Relaxed structures from a DFT study of these cases:
- a 2-atom Pt cluster on bare TiC(100)
- a single Pt adatom on bare TiC(100)
- a 3-atom Pt cluster on bare TiC(100)
- a 4-atom Pt cluster on bare TiC(100)
- a 5-atom Pt cluster on bare TiC(100)
- a 6-atom Pt cluster on bare TiC(100)

They can include metastable forms and reference structures, such as a clean host or a free molecule. Learned potentials proposed many of the starting structures, and made any amorphous part.

A slab (C52Pt5Ti52), relaxed in PBEsol with the first 52 atoms held:
109
Lattice="11.0156 0 0 0 11.0156 0 0 0 25" pbc="T T F"
C 0 0 2
Ti 2.118 0.424 2
C 4.237 0.847 2
Ti 6.355 1.271 2
C 8.474 1.695 2
Ti 10.592 2.118 2
C 1.695 2.542 2
Ti 3.813 2.966 2
C 5.932 3.389 2
Ti 8.05 3.813 2
C 10.168 4.237 2
Ti 1.271 4.66 2
C 3.389 5.084 2
Ti 5.508 5.508 2
C 7.626 5.932 2
Ti 9.745 6.355 2
C 0.847 6.779 2
Ti 2.966 7.202 2
C 5.084 7.626 2
Ti 7.202 8.05 2
C 9.321 8.474 2
Ti 0.424 8.897 2
C 2.542 9.321 2
Ti 4.66 9.745 2
C 6.779 10.168 2
Ti 8.897 10.592 2
Ti 0 0 4.16
C 2.118 0.424 4.16
Ti 4.237 0.847 4.16
C 6.355 1.271 4.16
Ti 8.474 1.695 4.16
C 10.592 2.118 4.16
Ti 1.695 2.542 4.16
C 3.813 2.966 4.16
Ti 5.932 3.389 4.16
C 8.05 3.813 4.16
Ti 10.168 4.237 4.16
C 1.271 4.66 4.16
Ti 3.389 5.084 4.16
C 5.508 5.508 4.16
Ti 7.626 5.932 4.16
C 9.745 6.355 4.16
Ti 0.847 6.779 4.16
C 2.966 7.202 4.16
Ti 5.084 7.626 4.16
C 7.202 8.05 4.16
Ti 9.321 8.474 4.16
C 0.424 8.897 4.16
Ti 2.542 9.321 4.16
C 4.66 9.745 4.16
Ti 6.779 10.168 4.16
C 8.897 10.592 4.16
C 11.011 0.008 6.293
Ti 2.116 0.431 6.265
C 4.235 0.856 6.295
Ti 6.358 1.276 6.267
C 8.474 1.698 6.284
Ti 10.59 2.119 6.258
C 1.693 2.54 6.283
Ti 3.813 2.961 6.266
C 5.934 3.386 6.298
Ti 8.052 3.808 6.263
C 10.169 4.23 6.282
Ti 1.268 4.652 6.263
C 3.386 5.073 6.299
Ti 5.509 5.499 6.301
C 7.636 5.923 6.297
Ti 9.745 6.349 6.269
C 0.843 6.769 6.296
Ti 2.957 7.2 6.298
C 5.084 7.625 6.279
Ti 7.213 8.053 6.292
C 9.325 8.476 6.304
Ti 0.423 8.899 6.302
C 2.536 9.331 6.298
Ti 4.661 9.758 6.295
C 6.785 10.184 6.297
Ti 8.897 10.597 6.27
Ti 8.481 1.708 8.344
Ti 1.681 2.533 8.343
Ti 10.168 4.211 8.341
Ti 5.099 7.632 8.345
Ti 10.994 0.056 8.356
Ti 4.229 0.889 8.368
Ti 5.946 3.357 8.366
Ti 3.351 5.003 8.374
C 5.528 5.462 8.437
Ti 7.687 5.875 8.372
Ti 0.805 6.701 8.38
C 2.947 7.169 8.404
C 7.248 8.062 8.37
Ti 9.327 8.484 8.387
C 0.383 8.939 8.412
Ti 2.525 9.404 8.389
C 4.655 9.802 8.393
Ti 6.815 10.243 8.385
C 2.106 0.451 8.451
C 6.368 1.294 8.461
C 10.588 2.121 8.454
C 3.801 2.953 8.459
C 8.066 3.804 8.461
C 1.257 4.629 8.45
C 9.752 6.317 8.456
C 8.895 10.628 8.47
Pt 5.282 5.953 10.319
Pt 3.003 7.271 10.343
Pt 7.063 8.006 10.281
Pt 0.761 8.63 10.284
Pt 4.713 9.379 10.291

A slab (C52Pt5Ti52), relaxed in RPBE with the first 52 atoms held:
109
Lattice="11.0156 0 0 0 11.0156 0 0 0 25" pbc="T T F"
C 0 0 2
Ti 2.118 0.424 2
C 4.237 0.847 2
Ti 6.355 1.271 2
C 8.474 1.695 2
Ti 10.592 2.118 2
C 1.695 2.542 2
Ti 3.813 2.966 2
C 5.932 3.389 2
Ti 8.05 3.813 2
C 10.168 4.237 2
Ti 1.271 4.66 2
C 3.389 5.084 2
Ti 5.508 5.508 2
C 7.626 5.932 2
Ti 9.745 6.355 2
C 0.847 6.779 2
Ti 2.966 7.202 2
C 5.084 7.626 2
Ti 7.202 8.05 2
C 9.321 8.474 2
Ti 0.424 8.897 2
C 2.542 9.321 2
Ti 4.66 9.745 2
C 6.779 10.168 2
Ti 8.897 10.592 2
Ti 0 0 4.16
C 2.118 0.424 4.16
Ti 4.237 0.847 4.16
C 6.355 1.271 4.16
Ti 8.474 1.695 4.16
C 10.592 2.118 4.16
Ti 1.695 2.542 4.16
C 3.813 2.966 4.16
Ti 5.932 3.389 4.16
C 8.05 3.813 4.16
Ti 10.168 4.237 4.16
C 1.271 4.66 4.16
Ti 3.389 5.084 4.16
C 5.508 5.508 4.16
Ti 7.626 5.932 4.16
C 9.745 6.355 4.16
Ti 0.847 6.779 4.16
C 2.966 7.202 4.16
Ti 5.084 7.626 4.16
C 7.202 8.05 4.16
Ti 9.321 8.474 4.16
C 0.424 8.897 4.16
Ti 2.542 9.321 4.16
C 4.66 9.745 4.16
Ti 6.779 10.168 4.16
C 8.897 10.592 4.16
C 0 0 6.343
C 4.244 0.85 6.349
Ti 6.351 1.273 6.32
C 8.46 1.702 6.348
C 1.702 2.556 6.348
Ti 3.812 2.97 6.316
C 5.929 3.392 6.336
Ti 8.045 3.812 6.316
C 10.165 4.244 6.349
Ti 1.273 4.665 6.32
C 3.392 5.087 6.336
Ti 5.508 5.508 6.308
C 7.624 5.929 6.336
Ti 9.742 6.351 6.32
C 0.85 6.772 6.349
Ti 2.97 7.204 6.316
C 5.087 7.624 6.336
Ti 7.204 8.045 6.316
C 9.313 8.46 6.348
C 2.556 9.313 6.348
Ti 4.665 9.742 6.32
C 6.772 10.165 6.349
Ti 2.127 0.425 6.36
Ti 10.59 2.127 6.36
Ti 0.425 8.888 6.36
Ti 8.888 10.59 6.36
Ti 5.918 3.406 8.44
Ti 3.406 5.098 8.44
Ti 7.609 5.917 8.44
Ti 5.098 7.609 8.44
Ti 0 0 8.461
C 2.171 0.438 8.48
Ti 4.268 0.862 8.474
Ti 8.408 1.738 8.491
C 10.578 2.171 8.48
Ti 1.738 2.607 8.491
Ti 10.154 4.268 8.474
Ti 0.862 6.748 8.474
Ti 9.278 8.408 8.491
C 0.438 8.845 8.48
Ti 2.607 9.278 8.491
Ti 6.748 10.154 8.474
C 8.845 10.578 8.48
C 6.337 1.289 8.565
C 3.824 2.993 8.563
C 8.023 3.824 8.563
C 1.289 4.679 8.565
C 5.508 5.508 8.562
C 9.726 6.337 8.565
C 2.993 7.191 8.563
C 7.191 8.023 8.563
C 4.679 9.726 8.565
Pt 1.929 0.393 10.435
Pt 10.623 1.929 10.435
Pt 0.393 9.087 10.435
Pt 9.087 10.623 10.435
Pt 0 0 12.299

A slab (C52Pt5Ti52), relaxed in PBEsol with the first 52 atoms held:
109
Lattice="11.0156 0 0 0 11.0156 0 0 0 25" pbc="T T F"
C 0 0 2
Ti 2.118 0.424 2
C 4.237 0.847 2
Ti 6.355 1.271 2
C 8.474 1.695 2
Ti 10.592 2.118 2
C 1.695 2.542 2
Ti 3.813 2.966 2
C 5.932 3.389 2
Ti 8.05 3.813 2
C 10.168 4.237 2
Ti 1.271 4.66 2
C 3.389 5.084 2
Ti 5.508 5.508 2
C 7.626 5.932 2
Ti 9.745 6.355 2
C 0.847 6.779 2
Ti 2.966 7.202 2
C 5.084 7.626 2
Ti 7.202 8.05 2
C 9.321 8.474 2
Ti 0.424 8.897 2
C 2.542 9.321 2
Ti 4.66 9.745 2
C 6.779 10.168 2
Ti 8.897 10.592 2
Ti 0 0 4.16
C 2.118 0.424 4.16
Ti 4.237 0.847 4.16
C 6.355 1.271 4.16
Ti 8.474 1.695 4.16
C 10.592 2.118 4.16
Ti 1.695 2.542 4.16
C 3.813 2.966 4.16
Ti 5.932 3.389 4.16
C 8.05 3.813 4.16
Ti 10.168 4.237 4.16
C 1.271 4.66 4.16
Ti 3.389 5.084 4.16
C 5.508 5.508 4.16
Ti 7.626 5.932 4.16
C 9.745 6.355 4.16
Ti 0.847 6.779 4.16
C 2.966 7.202 4.16
Ti 5.084 7.626 4.16
C 7.202 8.05 4.16
Ti 9.321 8.474 4.16
C 0.424 8.897 4.16
Ti 2.542 9.321 4.16
C 4.66 9.745 4.16
Ti 6.779 10.168 4.16
C 8.897 10.592 4.16
C 0 0 6.28
Ti 2.13 0.426 6.304
C 4.245 0.851 6.298
Ti 6.35 1.274 6.274
C 8.458 1.703 6.296
Ti 10.59 2.129 6.304
C 1.703 2.558 6.296
Ti 3.813 2.971 6.27
C 5.929 3.392 6.285
Ti 8.045 3.812 6.27
C 10.165 4.245 6.298
Ti 1.274 4.665 6.274
C 3.392 5.087 6.285
Ti 5.508 5.508 6.262
C 7.624 5.929 6.285
Ti 9.742 6.35 6.274
C 0.851 6.771 6.298
Ti 2.971 7.203 6.27
C 5.087 7.624 6.285
Ti 7.203 8.045 6.27
C 9.312 8.458 6.296
Ti 0.426 8.886 6.304
C 2.558 9.312 6.296
Ti 4.665 9.742 6.274
C 6.771 10.165 6.298
Ti 8.886 10.59 6.304
Ti 0 0 8.345
Ti 5.918 3.406 8.347
Ti 3.406 5.098 8.347
Ti 7.61 5.918 8.347
Ti 5.098 7.61 8.347
C 2.175 0.439 8.367
Ti 4.267 0.861 8.379
Ti 8.409 1.737 8.394
C 10.576 2.175 8.367
Ti 1.737 2.607 8.394
Ti 10.154 4.267 8.379
Ti 0.861 6.749 8.379
Ti 9.279 8.409 8.394
C 0.439 8.841 8.367
Ti 2.607 9.279 8.394
Ti 6.749 10.154 8.379
C 8.84 10.576 8.367
C 6.337 1.29 8.46
C 3.824 2.993 8.457
C 8.023 3.824 8.457
C 1.29 4.679 8.46
C 5.508 5.508 8.454
C 9.726 6.337 8.46
C 2.993 7.192 8.457
C 7.192 8.023 8.457
C 4.679 9.726 8.46
Pt 1.894 0.387 10.28
Pt 10.629 1.894 10.28
Pt 0.386 9.121 10.28
Pt 9.121 10.629 10.28
Pt 0 0 12.089

A slab (C52Pt6Ti52, net moment 0.8 μB), relaxed in r2SCAN+rVV10 with the first 52 atoms held:
110
Lattice="11.0156 0 0 0 11.0156 0 0 0 25" pbc="T T F"
C 0 0 2
Ti 2.118 0.424 2
C 4.237 0.847 2
Ti 6.355 1.271 2
C 8.474 1.695 2
Ti 10.592 2.118 2
C 1.695 2.542 2
Ti 3.813 2.966 2
C 5.932 3.389 2
Ti 8.05 3.813 2
C 10.168 4.237 2
Ti 1.271 4.66 2
C 3.389 5.084 2
Ti 5.508 5.508 2
C 7.626 5.932 2
Ti 9.745 6.355 2
C 0.847 6.779 2
Ti 2.966 7.202 2
C 5.084 7.626 2
Ti 7.202 8.05 2
C 9.321 8.474 2
Ti 0.424 8.897 2
C 2.542 9.321 2
Ti 4.66 9.745 2
C 6.779 10.168 2
Ti 8.897 10.592 2
Ti 0 0 4.16
C 2.118 0.424 4.16
Ti 4.237 0.847 4.16
C 6.355 1.271 4.16
Ti 8.474 1.695 4.16
C 10.592 2.118 4.16
Ti 1.695 2.542 4.16
C 3.813 2.966 4.16
Ti 5.932 3.389 4.16
C 8.05 3.813 4.16
Ti 10.168 4.237 4.16
C 1.271 4.66 4.16
Ti 3.389 5.084 4.16
C 5.508 5.508 4.16
Ti 7.626 5.932 4.16
C 9.745 6.355 4.16
Ti 0.847 6.779 4.16
C 2.966 7.202 4.16
Ti 5.084 7.626 4.16
C 7.202 8.05 4.16
Ti 9.321 8.474 4.16
C 0.424 8.897 4.16
Ti 2.542 9.321 4.16
C 4.66 9.745 4.16
Ti 6.779 10.168 4.16
C 8.897 10.592 4.16
Ti 2.113 0.416 6.283
C 4.233 0.836 6.318
Ti 6.356 1.267 6.319
C 8.482 1.689 6.324
Ti 10.592 2.114 6.289
C 1.685 2.529 6.32
Ti 3.807 2.955 6.31
C 5.934 3.388 6.303
Ti 8.058 3.816 6.321
C 10.168 4.237 6.332
Ti 1.263 4.657 6.321
C 3.387 5.085 6.303
Ti 5.514 5.519 6.31
C 7.635 5.945 6.32
Ti 9.745 6.359 6.289
C 0.838 6.785 6.324
Ti 2.965 7.206 6.319
C 5.088 7.638 6.318
Ti 7.207 8.058 6.283
C 9.321 8.48 6.308
Ti 0.422 8.898 6.282
C 2.539 9.321 6.319
Ti 4.66 9.745 6.29
C 6.782 10.168 6.319
Ti 8.899 10.591 6.282
C -0.001 11.01 6.308
Ti 4.197 0.782 8.421
Ti 8.535 1.645 8.414
Ti 1.652 2.466 8.423
C 3.794 2.934 8.417
Ti 5.936 3.389 8.392
C 8.092 3.814 8.443
Ti 10.168 4.237 8.434
C 1.229 4.66 8.443
Ti 3.385 5.084 8.392
C 5.527 5.539 8.418
Ti 7.668 6.008 8.423
Ti 0.785 6.828 8.414
Ti 5.124 7.691 8.422
Ti 9.326 8.496 8.386
Ti 2.524 9.341 8.405
Ti 6.797 10.149 8.405
Ti 11.011 10.993 8.386
C 2.103 0.393 8.488
C 6.375 1.235 8.452
C 10.595 2.083 8.504
C 9.742 6.391 8.504
C 2.946 7.239 8.451
C 7.218 8.081 8.488
C 0.409 8.901 8.5
C 4.66 9.745 8.493
C 8.912 10.588 8.5
Pt 7.675 3.908 10.345
Pt 1.644 4.566 10.345
Pt 3.199 6.854 10.35
Pt 6.121 1.619 10.351
Pt 3.865 3.063 10.38
Pt 5.456 5.412 10.38

A slab (C52Pt6Ti52), relaxed in r2SCAN+rVV10 with the first 52 atoms held:
110
Lattice="11.0156 0 0 0 11.0156 0 0 0 25" pbc="T T F"
C 0 0 2
Ti 2.118 0.424 2
C 4.237 0.847 2
Ti 6.355 1.271 2
C 8.474 1.695 2
Ti 10.592 2.118 2
C 1.695 2.542 2
Ti 3.813 2.966 2
C 5.932 3.389 2
Ti 8.05 3.813 2
C 10.168 4.237 2
Ti 1.271 4.66 2
C 3.389 5.084 2
Ti 5.508 5.508 2
C 7.626 5.932 2
Ti 9.745 6.355 2
C 0.847 6.779 2
Ti 2.966 7.202 2
C 5.084 7.626 2
Ti 7.202 8.05 2
C 9.321 8.474 2
Ti 0.424 8.897 2
C 2.542 9.321 2
Ti 4.66 9.745 2
C 6.779 10.168 2
Ti 8.897 10.592 2
Ti 0 0 4.16
C 2.118 0.424 4.16
Ti 4.237 0.847 4.16
C 6.355 1.271 4.16
Ti 8.474 1.695 4.16
C 10.592 2.118 4.16
Ti 1.695 2.542 4.16
C 3.813 2.966 4.16
Ti 5.932 3.389 4.16
C 8.05 3.813 4.16
Ti 10.168 4.237 4.16
C 1.271 4.66 4.16
Ti 3.389 5.084 4.16
C 5.508 5.508 4.16
Ti 7.626 5.932 4.16
C 9.745 6.355 4.16
Ti 0.847 6.779 4.16
C 2.966 7.202 4.16
Ti 5.084 7.626 4.16
C 7.202 8.05 4.16
Ti 9.321 8.474 4.16
C 0.424 8.897 4.16
Ti 2.542 9.321 4.16
C 4.66 9.745 4.16
Ti 6.779 10.168 4.16
C 8.897 10.592 4.16
C 0.009 0.013 6.32
Ti 2.119 0.426 6.288
C 4.233 0.847 6.309
Ti 6.352 1.268 6.297
C 8.471 1.7 6.333
Ti 10.596 2.123 6.296
C 1.7 2.542 6.308
Ti 3.813 2.963 6.281
C 5.925 3.384 6.317
Ti 8.05 3.81 6.326
C 10.178 4.231 6.319
Ti 1.279 4.661 6.286
C 3.39 5.082 6.306
Ti 5.504 5.503 6.288
C 7.614 5.92 6.314
Ti 9.748 6.347 6.333
C 0.861 6.772 6.318
Ti 2.97 7.202 6.291
C 5.073 7.624 6.316
Ti 7.189 8.052 6.323
C 9.322 8.475 6.306
Ti 0.432 8.899 6.331
C 2.548 9.324 6.32
Ti 4.656 9.746 6.293
C 6.762 10.176 6.319
Ti 8.894 10.601 6.328
Ti 0.043 0.061 8.431
Ti 4.221 0.852 8.389
Ti 8.467 1.693 8.443
Ti 1.718 2.546 8.387
Ti 5.878 3.364 8.404
Ti 10.243 4.211 8.431
Ti 3.4 5.071 8.385
Ti 7.549 5.917 8.427
C 9.777 6.329 8.422
Ti 0.923 6.746 8.432
Ti 5.047 7.617 8.419
C 7.14 8.033 8.392
Ti 9.317 8.483 8.392
C 0.474 8.91 8.419
Ti 2.567 9.332 8.417
Ti 6.71 10.2 8.445
C 8.88 10.645 8.404
C 2.123 0.439 8.498
C 6.314 1.266 8.501
C 10.629 2.128 8.488
C 3.811 2.961 8.488
C 8.01 3.774 8.459
C 1.302 4.644 8.483
C 5.479 5.49 8.481
C 2.982 7.184 8.488
C 4.634 9.758 8.493
Pt 8.325 4.206 10.327
Pt 7.419 8.075 10.323
Pt 8.938 10.376 10.332
Pt 9.721 6.494 10.385
Pt 0.149 8.736 10.353
Pt 9.284 8.445 12.168

A slab (C52Pt6Ti52), relaxed in RPBE with the first 52 atoms held:
110
Lattice="11.0156 0 0 0 11.0156 0 0 0 25" pbc="T T F"
C 0 0 2
Ti 2.118 0.424 2
C 4.237 0.847 2
Ti 6.355 1.271 2
C 8.474 1.695 2
Ti 10.592 2.118 2
C 1.695 2.542 2
Ti 3.813 2.966 2
C 5.932 3.389 2
Ti 8.05 3.813 2
C 10.168 4.237 2
Ti 1.271 4.66 2
C 3.389 5.084 2
Ti 5.508 5.508 2
C 7.626 5.932 2
Ti 9.745 6.355 2
C 0.847 6.779 2
Ti 2.966 7.202 2
C 5.084 7.626 2
Ti 7.202 8.05 2
C 9.321 8.474 2
Ti 0.424 8.897 2
C 2.542 9.321 2
Ti 4.66 9.745 2
C 6.779 10.168 2
Ti 8.897 10.592 2
Ti 0 0 4.16
C 2.118 0.424 4.16
Ti 4.237 0.847 4.16
C 6.355 1.271 4.16
Ti 8.474 1.695 4.16
C 10.592 2.118 4.16
Ti 1.695 2.542 4.16
C 3.813 2.966 4.16
Ti 5.932 3.389 4.16
C 8.05 3.813 4.16
Ti 10.168 4.237 4.16
C 1.271 4.66 4.16
Ti 3.389 5.084 4.16
C 5.508 5.508 4.16
Ti 7.626 5.932 4.16
C 9.745 6.355 4.16
Ti 0.847 6.779 4.16
C 2.966 7.202 4.16
Ti 5.084 7.626 4.16
C 7.202 8.05 4.16
Ti 9.321 8.474 4.16
C 0.424 8.897 4.16
Ti 2.542 9.321 4.16
C 4.66 9.745 4.16
Ti 6.779 10.168 4.16
C 8.897 10.592 4.16
Ti 2.114 0.416 6.308
C 4.234 0.839 6.347
Ti 6.355 1.268 6.347
Ti 10.592 2.114 6.313
C 1.687 2.531 6.349
Ti 3.808 2.958 6.342
C 5.934 3.389 6.342
Ti 8.055 3.816 6.349
Ti 1.266 4.657 6.349
C 3.387 5.085 6.342
Ti 5.513 5.516 6.342
C 7.634 5.942 6.348
Ti 9.745 6.359 6.313
Ti 2.966 7.205 6.347
C 5.087 7.635 6.347
Ti 7.207 8.057 6.308
C 9.322 8.479 6.332
Ti 0.422 8.898 6.305
C 2.539 9.32 6.344
Ti 4.66 9.745 6.314
C 6.781 10.169 6.344
Ti 8.899 10.591 6.305
C -0.001 11.01 6.332
C 8.48 1.69 6.352
C 10.168 4.237 6.359
C 0.841 6.783 6.352
Ti 9.326 8.496 8.433
Ti 11.01 10.994 8.433
Ti 4.198 0.783 8.472
C 6.373 1.234 8.528
Ti 8.535 1.644 8.464
Ti 1.652 2.467 8.474
C 3.792 2.932 8.495
Ti 5.938 3.387 8.47
C 8.09 3.815 8.519
Ti 10.168 4.237 8.484
C 1.231 4.658 8.519
Ti 3.383 5.087 8.47
C 5.529 5.541 8.495
Ti 7.669 6.006 8.474
Ti 0.786 6.829 8.464
C 2.948 7.24 8.528
Ti 5.123 7.691 8.472
Ti 2.524 9.343 8.453
Ti 6.797 10.146 8.453
C 2.101 0.392 8.553
C 10.594 2.082 8.569
C 9.742 6.391 8.569
C 7.22 8.082 8.553
C 0.409 8.903 8.567
C 4.66 9.745 8.56
C 8.912 10.586 8.567
Pt 6.149 1.576 10.464
Pt 3.853 3.046 10.484
Pt 7.725 3.899 10.457
Pt 1.595 4.575 10.457
Pt 5.467 5.428 10.484
Pt 3.171 6.898 10.464

A slab (C52Pt6Ti52), relaxed in PBEsol with the first 52 atoms held:
110
Lattice="11.0156 0 0 0 11.0156 0 0 0 25" pbc="T T F"
C 0 0 2
Ti 2.118 0.424 2
C 4.237 0.847 2
Ti 6.355 1.271 2
C 8.474 1.695 2
Ti 10.592 2.118 2
C 1.695 2.542 2
Ti 3.813 2.966 2
C 5.932 3.389 2
Ti 8.05 3.813 2
C 10.168 4.237 2
Ti 1.271 4.66 2
C 3.389 5.084 2
Ti 5.508 5.508 2
C 7.626 5.932 2
Ti 9.745 6.355 2
C 0.847 6.779 2
Ti 2.966 7.202 2
C 5.084 7.626 2
Ti 7.202 8.05 2
C 9.321 8.474 2
Ti 0.424 8.897 2
C 2.542 9.321 2
Ti 4.66 9.745 2
C 6.779 10.168 2
Ti 8.897 10.592 2
Ti 0 0 4.16
C 2.118 0.424 4.16
Ti 4.237 0.847 4.16
C 6.355 1.271 4.16
Ti 8.474 1.695 4.16
C 10.592 2.118 4.16
Ti 1.695 2.542 4.16
C 3.813 2.966 4.16
Ti 5.932 3.389 4.16
C 8.05 3.813 4.16
Ti 10.168 4.237 4.16
C 1.271 4.66 4.16
Ti 3.389 5.084 4.16
C 5.508 5.508 4.16
Ti 7.626 5.932 4.16
C 9.745 6.355 4.16
Ti 0.847 6.779 4.16
C 2.966 7.202 4.16
Ti 5.084 7.626 4.16
C 7.202 8.05 4.16
Ti 9.321 8.474 4.16
C 0.424 8.897 4.16
Ti 2.542 9.321 4.16
C 4.66 9.745 4.16
Ti 6.779 10.168 4.16
C 8.897 10.592 4.16
Ti 2.113 0.415 6.263
C 4.233 0.836 6.295
Ti 6.356 1.265 6.297
C 8.482 1.689 6.301
Ti 10.592 2.113 6.269
C 1.685 2.529 6.296
Ti 3.806 2.954 6.284
C 5.935 3.388 6.277
Ti 8.058 3.816 6.297
C 10.168 4.237 6.308
Ti 1.262 4.657 6.297
C 3.386 5.085 6.277
Ti 5.515 5.52 6.284
C 7.636 5.945 6.296
Ti 9.745 6.36 6.269
C 0.839 6.784 6.3
Ti 2.965 7.208 6.297
C 5.088 7.638 6.295
Ti 7.208 8.058 6.263
C 9.322 8.48 6.283
Ti 0.421 8.899 6.262
C 2.539 9.322 6.294
Ti 4.66 9.745 6.269
C 6.782 10.168 6.294
Ti 8.899 10.591 6.262
C -0.001 11.01 6.283
Ti 5.933 3.39 8.345
Ti 3.388 5.083 8.345
Ti 9.326 8.495 8.343
Ti 11.01 10.994 8.343
Ti 4.196 0.783 8.378
C 6.376 1.228 8.42
Ti 8.533 1.645 8.372
Ti 1.652 2.467 8.38
C 3.788 2.927 8.374
C 8.096 3.815 8.41
Ti 10.168 4.237 8.39
C 1.225 4.658 8.41
C 5.532 5.546 8.374
Ti 7.669 6.007 8.38
Ti 0.787 6.828 8.372
C 2.945 7.245 8.42
Ti 5.124 7.691 8.378
Ti 2.524 9.343 8.363
Ti 6.797 10.146 8.363
C 2.101 0.393 8.453
C 10.594 2.082 8.468
C 9.743 6.391 8.468
C 7.22 8.081 8.453
C 0.409 8.902 8.463
C 4.66 9.745 8.46
C 8.912 10.588 8.463
Pt 6.122 1.646 10.302
Pt 3.882 3.086 10.322
Pt 7.647 3.898 10.295
Pt 1.673 4.576 10.296
Pt 5.439 5.388 10.322
Pt 3.199 6.827 10.302

A slab (C52Pt6Ti52), relaxed in RPBE with the first 52 atoms held:
110
Lattice="11.0156 0 0 0 11.0156 0 0 0 25" pbc="T T F"
C 0 0 2
Ti 2.118 0.424 2
C 4.237 0.847 2
Ti 6.355 1.271 2
C 8.474 1.695 2
Ti 10.592 2.118 2
C 1.695 2.542 2
Ti 3.813 2.966 2
C 5.932 3.389 2
Ti 8.05 3.813 2
C 10.168 4.237 2
Ti 1.271 4.66 2
C 3.389 5.084 2
Ti 5.508 5.508 2
C 7.626 5.932 2
Ti 9.745 6.355 2
C 0.847 6.779 2
Ti 2.966 7.202 2
C 5.084 7.626 2
Ti 7.202 8.05 2
C 9.321 8.474 2
Ti 0.424 8.897 2
C 2.542 9.321 2
Ti 4.66 9.745 2
C 6.779 10.168 2
Ti 8.897 10.592 2
Ti 0 0 4.16
C 2.118 0.424 4.16
Ti 4.237 0.847 4.16
C 6.355 1.271 4.16
Ti 8.474 1.695 4.16
C 10.592 2.118 4.16
Ti 1.695 2.542 4.16
C 3.813 2.966 4.16
Ti 5.932 3.389 4.16
C 8.05 3.813 4.16
Ti 10.168 4.237 4.16
C 1.271 4.66 4.16
Ti 3.389 5.084 4.16
C 5.508 5.508 4.16
Ti 7.626 5.932 4.16
C 9.745 6.355 4.16
Ti 0.847 6.779 4.16
C 2.966 7.202 4.16
Ti 5.084 7.626 4.16
C 7.202 8.05 4.16
Ti 9.321 8.474 4.16
C 0.424 8.897 4.16
Ti 2.542 9.321 4.16
C 4.66 9.745 4.16
Ti 6.779 10.168 4.16
C 8.897 10.592 4.16
C 0.007 0.011 6.348
Ti 2.119 0.425 6.311
C 4.233 0.847 6.335
Ti 6.351 1.268 6.319
Ti 10.597 2.123 6.319
C 1.7 2.542 6.333
Ti 3.813 2.963 6.304
C 5.926 3.385 6.343
C 10.176 4.231 6.349
Ti 1.278 4.661 6.311
C 3.39 5.082 6.332
Ti 5.505 5.504 6.312
C 7.616 5.921 6.348
C 0.859 6.773 6.346
Ti 2.97 7.202 6.315
C 5.074 7.624 6.343
C 9.322 8.475 6.343
C 2.547 9.324 6.347
Ti 4.656 9.746 6.317
C 6.764 10.175 6.348
C 8.471 1.7 6.36
Ti 8.05 3.811 6.352
Ti 9.748 6.348 6.363
Ti 7.191 8.051 6.355
Ti 0.431 8.898 6.36
Ti 8.895 10.6 6.357
Ti 4.221 0.853 8.438
Ti 1.718 2.546 8.435
Ti 3.399 5.071 8.434
Ti 0.045 0.061 8.481
Ti 8.467 1.693 8.49
Ti 5.876 3.365 8.452
C 8.011 3.775 8.535
Ti 10.24 4.21 8.488
C 5.477 5.491 8.549
Ti 7.551 5.914 8.49
C 9.776 6.329 8.499
Ti 0.923 6.745 8.484
Ti 5.046 7.618 8.469
C 7.142 8.034 8.469
Ti 9.318 8.485 8.461
C 0.472 8.909 8.494
Ti 2.568 9.332 8.467
Ti 6.709 10.202 8.496
C 8.881 10.643 8.479
C 2.125 0.439 8.566
C 6.314 1.268 8.567
C 10.629 2.128 8.554
C 3.81 2.961 8.56
C 1.302 4.643 8.551
C 2.982 7.184 8.556
C 4.633 9.758 8.562
Pt 8.305 4.168 10.44
Pt 7.398 8.076 10.429
Pt 8.933 10.402 10.437
Pt 9.728 6.488 10.487
Pt 0.175 8.759 10.457
Pt 9.29 8.456 12.325
